First-principles data

Calculations on Ag3FeV2O8 (C2/c, no. 15) with r2SCAN+U yield a 1D u_rms(Ag) at 298 K of 0.157 Å, a 1D u_rms(Fe) at 298 K of 0.090 Å, a 1D u_rms(V) at 298 K of 0.089 Å and a 1D u_rms(O) at 298 K of 0.116 Å.
With r2SCAN, we obtain for La2TiS5 (Pnma) a 1D u_rms(La) at 298 K of 0.080 Å, a 1D u_rms(Ti) at 298 K of 0.083 Å and a 1D u_rms(S) at 298 K of 0.086 Å.
Calculations on NiAs-type CrSe (P6_3/mmc, no. 194) with r2SCAN yield a 1D u_rms(Cr) at 298 K of 0.101 Å and a 1D u_rms(Se) at 298 K of 0.096 Å.
With r2SCAN, we obtain for Ba6Re2ON6 (R-3, no. 148) a 1D u_rms(Ba) at 298 K of 0.104 Å, a 1D u_rms(Re) at 298 K of 0.081 Å, a 1D u_rms(O) at 298 K of 0.113 Å and a 1D u_rms(N) at 298 K of 0.121 Å.
With r2SCAN+rVV10, we obtain for Ba2CdS3 (Pnma, no. 62) a 1D u_rms(Ba) at 298 K of 0.100 Å, a 1D u_rms(Cd) at 298 K of 0.104 Å and a 1D u_rms(S) at 298 K of 0.104 Å.
With r2SCAN+rVV10, we obtain for Cs3In2Cl9 (R-3c, no. 167) a 1D u_rms(Cs) at 298 K of 0.161 Å, a 1D u_rms(In) at 298 K of 0.129 Å and a 1D u_rms(Cl) at 298 K of 0.153 Å.
Calculations on orthorhombic CsAgCl2 with r2SCAN+rVV10 yield a 1D u_rms(Cs) at 298 K of 0.162 Å, a 1D u_rms(Ag) at 298 K of 0.182 Å and a 1D u_rms(Cl) at 298 K of 0.161 Å.
With r2SCAN+rVV10, we obtain for Sr4TeS3 (R-3m) a 1D u_rms(Sr) at 298 K of 0.093 Å, a 1D u_rms(Te) at 298 K of 0.094 Å and a 1D u_rms(S) at 298 K of 0.094 Å.
Calculations on YAuSn (P6_3mc, no. 186) with r2SCAN yield a 1D u_rms(Y) at 298 K of 0.084 Å, a 1D u_rms(Au) at 298 K of 0.097 Å and a 1D u_rms(Sn) at 298 K of 0.081 Å.
Calculations on Mg3PdO2(BO3)2 (C2/m, no. 12) with r2SCAN yield a 1D u_rms(Mg) at 298 K of 0.071 Å, a 1D u_rms(Pd) at 298 K of 0.051 Å, a 1D u_rms(B) at 298 K of 0.065 Å and a 1D u_rms(O) at 298 K of 0.071 Å.
Calculations on CaMg14NiO16 (Pmmm, no. 47) with r2SCAN+U yield a 1D u_rms(Ca) at 298 K of 0.056 Å, a 1D u_rms(Mg) at 298 K of 0.065 Å, a 1D u_rms(Ni) at 298 K of 0.059 Å and a 1D u_rms(O) at 298 K of 0.065 Å.
Calculations on MnSnSe4 (P2/m, no. 10) with r2SCAN+rVV10 yield a 1D u_rms(Mn) at 298 K of 0.104 Å, a 1D u_rms(Sn) at 298 K of 0.115 Å and a 1D u_rms(Se) at 298 K of 0.112 Å.
Calculations on Ca2SnO2S2 (C2/m, no. 12) with r2SCAN yield a 1D u_rms(Ca) at 298 K of 0.104 Å, a 1D u_rms(Sn) at 298 K of 0.089 Å, a 1D u_rms(O) at 298 K of 0.097 Å and a 1D u_rms(S) at 298 K of 0.108 Å.
Calculations on K6MgO4 (P63mc) with r2SCAN yield a 1D u_rms(K) at 298 K of 0.128 Å, a 1D u_rms(Mg) at 298 K of 0.093 Å and a 1D u_rms(O) at 298 K of 0.113 Å.
With r2SCAN, we obtain for HoPtSb (F-43m, no. 216) a 1D u_rms(Ho) at 298 K of 0.070 Å, a 1D u_rms(Pt) at 298 K of 0.079 Å and a 1D u_rms(Sb) at 298 K of 0.070 Å.
With r2SCAN+rVV10, we obtain for Cs2La2CeS6 (C2/m) a 1D u_rms(Cs) at 298 K of 0.155 Å, a 1D u_rms(La) at 298 K of 0.106 Å, a 1D u_rms(Ce) at 298 K of 0.097 Å and a 1D u_rms(S) at 298 K of 0.113 Å.
Calculations on NiTi4S8 (C2/m, no. 12) with r2SCAN yield a 1D u_rms(Ni) at 298 K of 0.095 Å, a 1D u_rms(Ti) at 298 K of 0.087 Å and a 1D u_rms(S) at 298 K of 0.079 Å.
With r2SCAN+U, we obtain for NiZrTeO6 (P-31c) a 1D u_rms(Ni) at 298 K of 0.082 Å, a 1D u_rms(Zr) at 298 K of 0.089 Å, a 1D u_rms(Te) at 298 K of 0.061 Å and a 1D u_rms(O) at 298 K of 0.079 Å.
With r2SCAN, we obtain for Ba3Sc2O5S (P4/mmm, no. 123) a 1D u_rms(Ba) at 298 K of 0.089 Å, a 1D u_rms(Sc) at 298 K of 0.071 Å, a 1D u_rms(O) at 298 K of 0.097 Å and a 1D u_rms(S) at 298 K of 0.121 Å.
Calculations on KGdW2O8 (C2/c) with r2SCAN yield a 1D u_rms(K) at 298 K of 0.128 Å, a 1D u_rms(Gd) at 298 K of 0.069 Å, a 1D u_rms(W) at 298 K of 0.065 Å and a 1D u_rms(O) at 298 K of 0.091 Å.
Calculations on LaNi2B2C (I4/mmm) with r2SCAN yield a 1D u_rms(La) at 298 K of 0.069 Å, a 1D u_rms(Ni) at 298 K of 0.073 Å, a 1D u_rms(B) at 298 K of 0.080 Å and a 1D u_rms(C) at 298 K of 0.077 Å.
With r2SCAN+rVV10, we obtain for In6Se3S2 (R-3m, no. 166) a 1D u_rms(In) at 298 K of 0.136 Å, a 1D u_rms(Se) at 298 K of 0.109 Å and a 1D u_rms(S) at 298 K of 0.127 Å.
With r2SCAN, we obtain for ZnTe6O13 (R-3) a 1D u_rms(Zn) at 298 K of 0.098 Å, a 1D u_rms(Te) at 298 K of 0.092 Å and a 1D u_rms(O) at 298 K of 0.109 Å.
With r2SCAN, we obtain for CsNa3Li12Ge4O16 (I4/m, no. 87) a 1D u_rms(Cs) at 298 K of 0.100 Å, a 1D u_rms(Na) at 298 K of 0.154 Å, a 1D u_rms(Li) at 298 K of 0.113 Å, a 1D u_rms(Ge) at 298 K of 0.074 Å and a 1D u_rms(O) at 298 K of 0.100 Å.
With r2SCAN+rVV10, we obtain for RbGaS2 (C2/c) a 1D u_rms(Rb) at 298 K of 0.146 Å, a 1D u_rms(Ga) at 298 K of 0.104 Å and a 1D u_rms(S) at 298 K of 0.120 Å.
Calculations on orthorhombic CaCl2 (Pnnm) with r2SCAN+rVV10 yield a 1D u_rms(Ca) at 298 K of 0.129 Å and a 1D u_rms(Cl) at 298 K of 0.155 Å.
Calculations on Y2Ag2Te3Se (Cm, no. 8) with r2SCAN+rVV10 yield a 1D u_rms(Ag) at 298 K of 0.167 Å, a 1D u_rms(Y) at 298 K of 0.107 Å, a 1D u_rms(Te) at 298 K of 0.110 Å and a 1D u_rms(Se) at 298 K of 0.112 Å.
With r2SCAN, we obtain for CsCl-type LaHg (Pm-3m) a 1D u_rms(La) at 298 K of 0.139 Å and a 1D u_rms(Hg) at 298 K of 0.167 Å.
Calculations on cotunnite-type PbBr2 with r2SCAN+rVV10 yield a 1D u_rms(Pb) at 298 K of 0.163 Å and a 1D u_rms(Br) at 298 K of 0.143 Å.
With r2SCAN, we obtain for BaMg3Sn2 (C2/m, no. 12) a 1D u_rms(Ba) at 298 K of 0.117 Å, a 1D u_rms(Mg) at 298 K of 0.121 Å and a 1D u_rms(Sn) at 298 K of 0.106 Å.
With r2SCAN, we obtain for CuAlSnS4 (Imma) a 1D u_rms(Cu) at 298 K of 0.108 Å, a 1D u_rms(Al) at 298 K of 0.088 Å, a 1D u_rms(Sn) at 298 K of 0.082 Å and a 1D u_rms(S) at 298 K of 0.080 Å.
Calculations on Li4SrBi2 (R-3m, no. 166) with r2SCAN yield a 1D u_rms(Li) at 298 K of 0.158 Å, a 1D u_rms(Sr) at 298 K of 0.118 Å and a 1D u_rms(Bi) at 298 K of 0.106 Å.